Calculated properties

PBEsol predicts that HgSbO2I (space group P21/m, monoclinic) has a wavenumber of the lowest-lying optical phonon at the Brillouin zone centre (negative if imaginary) of 22.34 1/cm.
PBEsol predicts that TiV3O6 (space group R3, rhombohedral) (remark: doubtful) has a wavenumber of the lowest-lying optical phonon at the Brillouin zone centre (negative if imaginary) of 177.8 1/cm.
r2SCAN gives Ga4PN2Sb (space group Pm) a wavenumber of the lowest-lying optical phonon at the Brillouin zone centre (negative if imaginary) of 67.90 1/cm.
PBEsol gives Zr2InS4 (space group P2/m) a wavenumber of the lowest-lying optical phonon at the Brillouin zone centre (negative if imaginary) of 30.46 1/cm, an electron-phonon coupling constant λ of 0.516 and a 300 K electron mean free path of 3.481 nm.
HSE06 gives Ga4P3As (space group R-3m, rhombohedral) a wavenumber of the lowest-lying optical phonon at the Brillouin zone centre (negative if imaginary) of -86.84 1/cm.
HSE06 gives Mn2CoIn (space group F-43m, cubic) (remark: not the ground state) a wavenumber of the lowest-lying optical phonon at the Brillouin zone centre (negative if imaginary) of 132.9 1/cm.
Stillinger-Weber (force field) gives Zn6S5Te (space group Cm, monoclinic) (-1% [010] uniaxial strain) a wavenumber of the lowest-lying optical phonon at the Brillouin zone centre (negative if imaginary) of 71.56 1/cm.
rigid-ion Morse (force field) gives CaAl2Ge2O8 (space group P-3, trigonal) a wavenumber of the lowest-lying optical phonon at the Brillouin zone centre (negative if imaginary) of 106.9 1/cm.
PBEsol gives CdTlAs3O6 (space group R3, rhombohedral) a wavenumber of the lowest-lying optical phonon at the Brillouin zone centre (negative if imaginary) of 41.29 1/cm, a mean electronic dielectric constant ε_∞ of 4.070, a mean long-wavelength refractive index of 2.018 and a birefringence (n_e − n_o) of 0.018.
r2SCAN predicts that ScGe2NbO8 (space group I-4) has a wavenumber of the lowest-lying optical phonon at the Brillouin zone centre (negative if imaginary) of 155.7 1/cm, a Tr(κ_L)/3 at 300 K of 7.641 W/m-K, a phonon thermal conductivity perpendicular to the c-axis at 300 K of 8.808 W/m-K, a κ_ph ∥ c at 300 K of 5.307 W/m-K and a lattice thermal conductivity (κ_xx + κ_yy + κ_zz)/3 at 300 K with one isotope per element of 7.708 W/m-K.
r2SCAN predicts that Ga4CN2O (space group I-42m, tetragonal) has a wavenumber of the lowest-lying optical phonon at the Brillouin zone centre (negative if imaginary) of 170.2 1/cm, a mean electronic dielectric constant ε_∞ of 5.784, a mean long-wavelength refractive index of 2.405 and a birefringence (n_e − n_o) of -0.002.
LDA predicts that In3YSb2Se6 (space group Cm, monoclinic) has a wavenumber of the lowest-lying optical phonon at the Brillouin zone centre (negative if imaginary) of 46.67 1/cm.